DFT results

CaLaIn4 (space group Imm2) was studied in DFT (PBEsol) (remark: without LO-TO splitting), where its ω_max(Γ) equals 164 1/cm. Within optB86b-vdW, Pd3Zr (space group Pm-3m) (fixed TiPd3 cell) (remark: without LO-TO splitting) is found to have an ω_max(Γ) of 241 1/cm. Within r2SCAN meta-GGA, Hg2Zn4S3Se3 (space group P3m1) (+2% uniaxial strain along [0001]) (remark: without LO-TO splitting) is found to have an ω_max(Γ) of 324 1/cm. Within HSE06 hybrid DFT, arsenopyrite-type IrN2 (uniaxial [100] strain of -0.75%) (remark: without LO-TO splitting) is found to have an ω_max(Γ) of 983 1/cm. Within SevenNet-0 (machine-learned potential), Cu5Mo (space group Cmmm) (fixed MoNi5 cell) (remark: without LO-TO splitting) is found to have an ω_max(Γ) of 275 1/cm. GaLa2Si3 (space group Pmm2) was studied in PET-OMAD-S (machine-learned potential) (remark: without LO-TO splitting), where its ω_max(Γ) equals 404 1/cm. PdPt5Ag2 (space group Immm) (+1.6% uniaxial strain along [001], other dimensions held) was studied in DFT (PBEsol) (remark: without LO-TO splitting), where its ω_max(Γ) equals 214 1/cm. Within DFT (PBEsol), Ga2Ti6N (space group I4/mmm) (remark: without LO-TO splitting) is found to have an ω_max(Γ) of 595 1/cm. Within r2SCAN meta-GGA, GaZn2Rh6Hf3 (space group Immm) (at p = 5 GPa) (remark: without LO-TO splitting) is found to have an ω_max(Γ) of 216 1/cm. Within GFN1-xTB (tight binding), ordered Ge0.1Si0.9 (space group R3m) (remark: without LO-TO splitting) is found to have an ω_max(Γ) of 443 1/cm. Within HSE06 hybrid DFT, AuPtLa2 (space group P4/mmm) (remark: without LO-TO splitting) is found to have an ω_max(Γ) of 133 1/cm. Rh2PtAl (space group P4/mmm) was studied in r2SCAN meta-GGA (remark: without LO-TO splitting), where its ω_max(Γ) equals 254 1/cm. Within DFT (PBEsol), Al5RuTaTi (space group P4/mmm) (remark: without LO-TO splitting) is found to have an ω_max(Γ) of 356 1/cm. Within DFT (PBEsol), Zr3CuAl3Ge2 (space group P-62m) (remark: without LO-TO splitting) is found to have an ω_max(Γ) of 324 1/cm. Within HSE06 hybrid DFT, C15 Cr2Ti (under +1.12% shear between [001] and [110]) (remark: without LO-TO splitting) is found to have an ω_max(Γ) of 409 1/cm. Within r2SCAN meta-GGA, InAlPAs (space group P3m1) (at 2 GPa) (remark: without LO-TO splitting) is found to have an ω_max(Γ) of 427 1/cm. GeSe2 (space group R-3m) was studied in rVV10 (remark: without LO-TO splitting), where its ω_max(Γ) equals 245 1/cm. Sn2AlAg3Sr6 (space group C2) was studied in SevenNet-0 (machine-learned potential) (remark: without LO-TO splitting), where its ω_max(Γ) equals 211 1/cm. Within MACE-MPA-0 (machine-learned potential), SrHgC2O6 (space group R-3) (remark: without LO-TO splitting) is found to have an ω_max(Γ) of 1336 1/cm. GaBP2 (space group P3m1) (-1.5% equibiaxial strain in (0001)) was studied in DFT (PBEsol) (remark: without LO-TO splitting), where its ω_max(Γ) equals 729 1/cm. InSc2BN4 (space group Pm) was studied in DFT (PBEsol) (remark: without LO-TO splitting), where its ω_max(Γ) equals 1074 1/cm. Within DFT (PBEsol), YAgTe2 (space group P-3m1) (remark: without LO-TO splitting) is found to have an ω_max(Γ) of 179 1/cm. Within PET-MAD-S 1.6 (machine-learned potential), TiTaWAl (space group F-43m) (remark: without LO-TO splitting) is found to have an ω_max(Γ) of 305 1/cm. Mo3Nb2Ti (space group Cmm2) (+2.4% equibiaxial strain in (100)) was studied in MACE-MPA-0 (machine-learned potential) (remark: without LO-TO splitting), where its ω_max(Γ) equals 208 1/cm. Within DFT (PBEsol), Pt3Ti2Ca (space group P4/mmm) (remark: without LO-TO splitting) is found to have an ω_max(Γ) of 252 1/cm. Within PET-OMat-S (machine-learned potential), CoKSe2 (space group R3m) (remark: without LO-TO splitting) is found to have an ω_max(Γ) of 254 1/cm. In2AsN (space group P4/mmm) (at p = 6 GPa) was studied in HSE06 hybrid DFT (remark: without LO-TO splitting), where its ω_max(Γ) equals 284 1/cm. Al8NiCu3 (space group Pm-3m) (fixed NiPt3Al8 cell) was studied in HSE06 hybrid DFT (remark: without LO-TO splitting), where its ω_max(Γ) equals 294 1/cm. Within DFT-LDA, MgNaKTe2 (space group I-4m2) (remark: without LO-TO splitting) is found to have an ω_max(Γ) of 255 1/cm. Within DFT (PBEsol), TiSb2Rh9 (space group P-3m1) (fixed TiV2Rh9 cell) (remark: without LO-TO splitting) is found to have an ω_max(Γ) of 296 1/cm. Within r2SCAN meta-GGA, NiIrMnV (space group Pmmm) (uniaxial [100] strain of +1%) (remark: doubtful; without LO-TO splitting) is found to have an ω_max(Γ) of 279 1/cm. Within PET-MAD-S 1.6 (machine-learned potential), In3CuPd4 (space group P4/mmm) (remark: without LO-TO splitting) is found to have an ω_max(Γ) of 178 1/cm.